ordered Ta3.5Nb0.5Pt (Amm2) by BEEF-vdW -> energy of formation -0.20 eV per atom
Mo2VSi3 (Amm2) by r2SCAN+SOC -> density of states within about 0.2 eV of the Fermi level 0.515 states/eV per atom
RbCuCl2 (P4/nmm) by PBEsol -> energy of formation -1.20 eV per atom
Al4NP2As (P-4m2) by PET-OMat-S (machine-learned potential) -> volume 18.2 Å³ per atom
Mg2Cd3ZnO6 (C2) by PBEsol -> volume 16.9 Å³ per atom
Pt2AuZn3 (P4/mmm), at 3 GPa by HSE06 (remark: without LO-TO splitting) -> top optical phonon 217 cm⁻¹
SrPbSO6 (P312) by PBEsol (remark: without LO-TO splitting) -> top optical phonon 700 cm⁻¹
Cs2SrGe2Se2S2 (C2/m) by PET-MAD-S 1.6+D3(BJ) (machine-learned potential) -> volume 30.2 Å³ per atom